crystal	case	theory	remark	result
Al(C2H5)3Cl on Al-terminated Ni2Al3(10-11)	-	rev-vdW-DF2	-	adsorbate net charge from Bader charge analysis -0.93 e; ΔΦ upon adsorption (1 adsorbate per 1.21 nm²) -0.22 eV; harmonic ν_max of the adsorbate 2984 cm-1
MoH2(EtCp)2 adsorbed on Mo(110) precovered with 9.1 CO per nm²	1.75 nm² cell	rev-vdW-DF2	an adsorbate's ring lies on the surface, and has nearly left its metal; an adsorbed state may be short-lived	adsorbate net charge from Bader charge analysis -0.42 e; work-function difference between the surface with and without the adsorbate -1.29 eV; harmonic ν_max of the adsorbate 3167 cm-1
Rh(CO) adsorbed on Si-terminated MnP-type RhSi(011) (axes b < a < c) precovered with 15.2 Si per nm²	1.58 nm² cell	rev-vdW-DF2	-	adsorbate net charge from Bader charge analysis -0.92 e; work-function difference between the surface with and without the adsorbate 0.17 eV; harmonic ν_max of the adsorbate 1993 cm-1
cyclo[CH(O)CHCH2CH2CHCH] adsorbed on Ir(100)	-	rev-vdW-DF2	-	adsorbate net charge from Bader charge analysis -0.51 e; ΔΦ upon adsorption (1 adsorbate per 1.19 nm²) -0.96 eV; harmonic ν_max of the adsorbate 3043 cm-1
NH2 adsorbed on the Rh(111) surface precovered with 9.9 × 10^14 CO/cm²	1.01 nm² cell	rev-vdW-DF2	-	adsorbate net charge from Bader charge analysis -0.12 e; work-function difference between the surface with and without the adsorbate -0.38 eV; harmonic ν_max of the adsorbate 3387 cm-1
HCOO* on Ru(10-15) at an EtCp precoverage of 1.8 nm⁻²	1.69 nm² cell	rev-vdW-DF2	-	adsorbate net charge from Bader charge analysis -0.65 e; work-function difference between the surface with and without the adsorbate -0.08 eV; harmonic ν_max of the adsorbate 2927 cm-1
SiH3SiH2SiH2 adsorbed on Si-terminated Mo3Si(110) precovered with 17.0 O per nm²	1.35 nm² cell	rev-vdW-DF2	the surface itself rearranges; the layer has a lower arrangement that the search missed; the search may have missed a lower arrangement of the layer; may include a further rebuilding of the surface	adsorbate net charge from Bader charge analysis 0.57 e; work-function difference between the surface with and without the adsorbate 0.08 eV; harmonic ν_max of the adsorbate 2187 cm-1
RuCp2/Ni(100) adsorption system with no coadsorbates	coverage 1.04 per nm², intact	r²SCAN+rVV10	partly dissociated, with a bond stretched by over 18%	Q_Bader(adsorbate), net -0.39 e; ΔΦ_ads -1.51 eV; absolute Hirshfeld spin moment of the adsorbate 0.00 Bohr magnetons
DMA on clean Cu(110)	coverage 0.93 per nm², intact	r²SCAN+rVV10	-	Q_Bader(adsorbate), net 0.07 e; ΔΦ_ads -0.89 eV
adsorbed SiH4 on the Si-terminated (111) surface of NiSi2 at a preadsorbed Si coverage of 15.6 atoms nm⁻²	1.15 nm² cell	rev-vdW-DF2	-	adsorbate net charge from Bader charge analysis -0.03 e; work-function difference between the surface with and without the adsorbate -0.06 eV; harmonic ν_max of the adsorbate 2173 cm-1
AlH(CH3) adsorbed on the Al/Ni-terminated (110) surface of NiAl at an acetylacetonate precoverage of 2.4 nm⁻²	1.64 nm² cell, acac: acetylacetonate	rev-vdW-DF2	-	adsorbate net charge from Bader charge analysis 0.86 e; work-function difference between the surface with and without the adsorbate -0.01 eV; harmonic ν_max of the adsorbate 3007 cm-1
CN/Si-covered δ-Ni2Si(100) (b < a < c, Ni-terminated, 7.6 Si/nm²)	1.05 nm² cell	rev-vdW-DF2	-	adsorbate net charge from Bader charge analysis -1.38 e; work-function difference between the surface with and without the adsorbate 0.14 eV; harmonic ν_max of the adsorbate 1583 cm-1
Hf(CH3O)(MeCp)2(NH3) adsorbed on Hf/N-terminated HfN(100)	-	rev-vdW-DF2	-	adsorbate net charge from Bader charge analysis -0.50 e; ΔΦ upon adsorption (1 adsorbate per 1.54 nm²) -0.21 eV; harmonic ν_max of the adsorbate 3351 cm-1
BCl3 on InP(100)(2×2) terminated by P dimers carrying one H per dimer	coverage 0.72 per nm², intact	r²SCAN+rVV10	-	Q_Bader(adsorbate), net -0.40 e; adsorption-induced vacuum level shift 0.80 eV
RuCp2 adsorbed on β-Si3N4(10-10) with 4.5 NH2 and 4.5 NH per nm²	coverage 0.76 per nm², intact	r²SCAN+rVV10	-	Q_Bader(adsorbate), net -0.02 e; adsorption-induced vacuum level shift -0.04 eV
SiH2(NEt2)2 adsorbed on hydroxylated wurtzite ZnO(0001), with 5.6 bridging OH per nm²	coverage 0.69 per nm², intact	r²SCAN+rVV10	the slab has an unscreened polarization field; a bond of the surface opens	Q_Bader(adsorbate), net 0.28 e; adsorption-induced vacuum level shift 0.80 eV